Simulation summary

r2SCAN on r2SCAN+rVV10 geometries gives the adsorbed product of the step O-Sb(OEt)2* + H → O-Sb(OEt)(OCHMe)* + H2 (earlier: Sb(OEt)3 binds at O-H and loses OEt as EtOH) on α-cristobalite SiO2(101) with 4.9 single silanols per nm² (coverage 0.61 per nm²) (remark: the product may have lower forms) a shift of the vacuum level by the adsorbate (relative to the adsorbate-free surface) of -0.30 eV.
r2SCAN on r2SCAN+rVV10 geometries predicts that intact adsorbed SiH(NMe2)3 on clean (-111) face of HfO2 in the monoclinic phase (surface concentration Γ = 0.76 nm⁻²) has a shift of the vacuum level by the adsorbate (relative to the adsorbate-free surface) of -0.79 eV.